Simulation summary

compound & case & theory & remark & result \\
\hline
the aqueous equilibrium [Al(C2H3O2)(H2O)5]²⁺ + C2H3O2⁻ ⇌ [Al(C2H3O2)2(H2O)4]⁺ + H2O & ligand, in any protonation state: acetate & ωB97M-V/C-PCM//B3LYP-D4 with no outer waters & the same calculation in ωB97M-V/SMD missed its lab check & log₁₀ K$_{bind}$ (25 °C) 18.0 \\
the aqueous equilibrium [Pd(NH3)(H2O)3]²⁺ + NH3 ⇌ [Pd(NH3)2(H2O)2]²⁺ + H2O & - & LC-ωPBE-D3(BJ)/SMD//B3LYP-D4 with no outer waters & the same calculation in ωB97M-V/SMD missed its lab check; the method's mean absolute error on like measurements is 8.8 log units & log₁₀ K$_{bind}$ (25 °C) 14.2 \\
reaction [Cu(CN)(H$_{2}$O)$_{3}$] + CN⁻ ⇌ [Cu(CN)$_{2}$(H$_{2}$O)$_{2}$]⁻ + H$_{2}$O in aqueous solution & ligand, in any protonation state: cyanide & ωB97M-V/SMD//B3LYP-D4 with no outer waters & this method missed its lab check; the method's mean absolute error on like measurements is 8.1 log units & log₁₀ K$_{bind}$ (25 °C) 13.1; standard reaction Gibbs energy at 25 °C -75.0 kJ/mol \\
the aqueous equilibrium [Mn(H2O)6]²⁺ + H3SiO4⁻ ⇌ [Mn(H3SiO4)(H2O)5]⁺ + H2O & ligand, in any protonation state: silicate & ωB97M-V/SMD//B3LYP-D4 with no outer waters & this method missed its lab check; the method's mean absolute error on like measurements is 8.1 log units & log₁₀ K$_{bind}$ (25 °C) 9.2; standard reaction Gibbs energy at 25 °C -52.4 kJ/mol \\
displacement of 2 H$_{2}$O from [Zn(H$_{2}$O)$_{6}$]²⁺(aq) by C$_{2}$O$_{4}$²⁻(aq) to form [Zn(C$_{2}$O$_{4}$)(H$_{2}$O)$_{4}$](aq) & ligand, in any protonation state: oxalate & ωB97M-V/C-PCM//B3LYP-D4 with no outer waters & the same calculation in ωB97M-V/SMD missed its lab check & log₁₀ K$_{bind}$ (25 °C) 18.7 \\
aqueous-phase conversion of [In(H$_{2}$O)$_{6}$]³⁺ to [In(C$_{6}$H$_{12}$NO$_{4}$)(H$_{2}$O)$_{3}$]²⁺ by uptake of C$_{6}$H$_{12}$NO$_{4}$⁻ and loss of 3 H$_{2}$O & ligand, in any protonation state: bicinate & r2SCAN-D4/SMD//B3LYP-D4 with no outer waters & the same calculation in ωB97M-V/SMD missed its lab check; the method's mean absolute error on like measurements is 8.8 log units & log₁₀ K$_{bind}$ (25 °C) 21.7 \\
equilibrium [ZnCl$_{2}$(H$_{2}$O)$_{2}$](aq) + Cl⁻(aq) ⇌ [ZnCl$_{3}$(H$_{2}$O)]⁻(aq) + H$_{2}$O & - & LC-ωPBE-D3(BJ)/SMD//B3LYP-D4 with no outer waters & the same calculation in ωB97M-V/SMD missed its lab check; the method's mean absolute error on like measurements is 8.8 log units & log₁₀ K$_{bind}$ (25 °C) 8.9 \\
[Fe(H$_{2}$O)$_{6}$]^3+ + C$_{4}$H$_{5}$NO$_{4}$^2- = [Fe(C$_{4}$H$_{5}$NO$_{4}$)(H$_{2}$O)$_{3}$]^+ + 3 H$_{2}$O (aqueous) & ligand, in any protonation state: iminodiacetate & PBE0-D3(BJ)/SMD//B3LYP-D4 with 12 explicit outer waters & the same calculation in ωB97M-V/SMD missed its lab check; the method's mean absolute error on like measurements is 2.2 log units; a structure keeps a stray imaginary mode & log₁₀ K$_{bind}$ (25 °C) 19.6 \\
aqueous complexation reaction [Ru(H$_{2}$O)$_{6}$]³⁺ + H$_{2}$PO$_{4}$⁻ = [Ru(H$_{2}$PO$_{4}$)(H$_{2}$O)$_{5}$]²⁺ + H$_{2}$O & ligand, in any protonation state: phosphate & r2SCAN-D4/SMD//B3LYP-D4 with 12 explicit outer waters & the same calculation in ωB97M-V/SMD missed its lab check; the method's mean absolute error on like measurements is 1.9 log units & log₁₀ K$_{bind}$ (25 °C) 2.4 \\
formation of [Sn(C$_{6}$H$_{5}$N$_{3}$)(OH)(H$_{2}$O)$_{2}$]⁺ from [Sn(H$_{2}$O)$_{5}$]²⁺ and C$_{6}$H$_{4}$N$_{3}$⁻ with release of 2 H$_{2}$O in aqueous solution & ligand, in any protonation state: benzotriazole & PBE0-D3(BJ)/SMD//B3LYP-D4 with no outer waters & the same calculation in ωB97M-V/SMD missed its lab check; the method's mean absolute error on like measurements is 8.8 log units & log₁₀ K$_{bind}$ (25 °C) 11.8 \\
complexation equilibrium [GeCl$_{5}$(H$_{2}$O)]⁻(aq) + Cl⁻(aq) ⇌ [GeCl$_{6}$]²⁻(aq) + H$_{2}$O & - & ωB97M-V/SMD//B3LYP-D4 with no outer waters & this method missed its lab check; the method's mean absolute error on like measurements is 8.1 log units & log₁₀ K$_{bind}$ (25 °C) 2.0; standard reaction Gibbs energy at 25 °C -11.5 kJ/mol \\
the aqueous equilibrium [In(H2O)6]³⁺ + SO3²⁻ ⇌ [In(SO3)(H2O)5]⁺ + H2O & ligand, in any protonation state: sulfite & LC-ωPBE-D3(BJ)/SMD//B3LYP-D4 with no outer waters & the same calculation in ωB97M-V/SMD missed its lab check; the method's mean absolute error on like measurements is 8.8 log units & log₁₀ K$_{bind}$ (25 °C) 23.2 \\